DFT results

[mBEEF] La2NiAgZn (space group P2_1/m), (010) face, slab thickness = 9.0 Å: work function = 3.2 eV